First-principles data

1. AbA BcB-stacked Janus bilayer MoSSe (Se-Mo-S/S-Mo-Se), notation starts at the bottom, capitals mark anions, charge added by symmetric dual gating, carriers thermalized at 300 K, structure kept fixed: DFT (LDA) (remark: not checked against measurements) share of the carriers on layer 1 from the bottom with 3×10¹³ holes per cm² 0.47, share of the carriers on layer 2 from the bottom with 3×10¹³ holes per cm² 0.53, share of the carriers on layer 1 from the bottom with 1×10¹³ holes per cm² 0.47, share of the carriers on layer 2 from the bottom with 1×10¹³ holes per cm² 0.53, share of the carriers on layer 1 from the bottom with 0.3×10¹³ holes per cm² 0.47, share of the carriers on layer 2 from the bottom with 0.3×10¹³ holes per cm² 0.53
2. a 4-layer stack of WSe2 in AbA BcB AbA BcB stacking, sites lettered from the bottom, anions in capitals, doped by two symmetric gates, carriers at 300 K, atoms held fixed: rev-vdW-DF2 with spin-orbit coupling (remark: not checked against measurements) share of the carriers on layer 1 from the bottom with 3×10¹³ holes per cm² 0.28, share of the carriers on layer 2 from the bottom with 3×10¹³ holes per cm² 0.23, share of the carriers on layer 3 from the bottom with 3×10¹³ holes per cm² 0.13, share of the carriers on layer 4 from the bottom with 3×10¹³ holes per cm² 0.37, share of the carriers on layer 1 from the bottom with 1×10¹³ holes per cm² 0.16, share of the carriers on layer 2 from the bottom with 1×10¹³ holes per cm² 0.34
3. AbbA BccB stacking configuration of a parallel GaSe bilayer, notation starts at the bottom, capitals mark anions, charge added by symmetric dual gating, carriers thermalized at 300 K, structure kept fixed: DFT (LDA) (remark: not checked against measurements) share of the carriers on layer 1 from the bottom with 3×10¹³ holes per cm² 0.49, share of the carriers on layer 2 from the bottom with 3×10¹³ holes per cm² 0.51, share of the carriers on layer 1 from the bottom with 1×10¹³ holes per cm² 0.49, share of the carriers on layer 2 from the bottom with 1×10¹³ holes per cm² 0.51, share of the carriers on layer 1 from the bottom with 0.3×10¹³ holes per cm² 0.49, share of the carriers on layer 2 from the bottom with 0.3×10¹³ holes per cm² 0.51
4. a 3-layer stack of MoS2 in AbA BcB CaC stacking, sites lettered from the bottom, anions in capitals, doped by two symmetric gates, carriers at 300 K, atoms held fixed: r²SCAN+rVV10 (remark: not checked against measurements) share of the carriers on layer 1 from the bottom with 3×10¹³ holes per cm² 0.20, share of the carriers on layer 2 from the bottom with 3×10¹³ holes per cm² 0.51, share of the carriers on layer 3 from the bottom with 3×10¹³ holes per cm² 0.30, share of the carriers on layer 1 from the bottom with 1×10¹³ holes per cm² 0.17, share of the carriers on layer 2 from the bottom with 1×10¹³ holes per cm² 0.55, share of the carriers on layer 3 from the bottom with 1×10¹³ holes per cm² 0.28
5. parallel-aligned van der Waals bilayer of MoSi₂N₄ with an AbBcBbA bottom layer and a BcCaCcB top layer, notation starts at the bottom, capitals mark anions, charge added by symmetric dual gating, carriers thermalized at 300 K, structure kept fixed: r²SCAN+rVV10 (remark: not checked against measurements) share of the carriers on layer 1 from the bottom with 3×10¹³ holes per cm² 0.59, share of the carriers on layer 2 from the bottom with 3×10¹³ holes per cm² 0.41, share of the carriers on layer 1 from the bottom with 1×10¹³ holes per cm² 0.72, share of the carriers on layer 2 from the bottom with 1×10¹³ holes per cm² 0.28, share of the carriers on layer 1 from the bottom with 0.3×10¹³ holes per cm² 0.86, share of the carriers on layer 2 from the bottom with 0.3×10¹³ holes per cm² 0.14
6. an antiparallel bilayer of HfSe2 in AbC AcB stacking, sites lettered from the bottom, anions in capitals, doped by two symmetric gates, carriers at 300 K, atoms held fixed: DFT (LDA) (remark: not checked against measurements) share of the carriers on layer 1 from the bottom with 3×10¹³ holes per cm² 0.60, share of the carriers on layer 2 from the bottom with 3×10¹³ holes per cm² 0.40, share of the carriers on layer 1 from the bottom with 1×10¹³ holes per cm² 0.70, share of the carriers on layer 2 from the bottom with 1×10¹³ holes per cm² 0.30, share of the carriers on layer 1 from the bottom with 0.3×10¹³ holes per cm² 0.77, share of the carriers on layer 2 from the bottom with 0.3×10¹³ holes per cm² 0.23
7. rhombohedrally stacked 3L-InSe in the AbbA BccB CaaC configuration, notation starts at the bottom, capitals mark anions, charge added by symmetric dual gating, carriers thermalized at 300 K, structure kept fixed: rev-vdW-DF2 (remark: not checked against measurements) share of the carriers on layer 1 from the bottom with 3×10¹³ holes per cm² 0.29, share of the carriers on layer 2 from the bottom with 3×10¹³ holes per cm² 0.43, share of the carriers on layer 3 from the bottom with 3×10¹³ holes per cm² 0.29, share of the carriers on layer 1 from the bottom with 1×10¹³ holes per cm² 0.27, share of the carriers on layer 2 from the bottom with 1×10¹³ holes per cm² 0.46, share of the carriers on layer 3 from the bottom with 1×10¹³ holes per cm² 0.27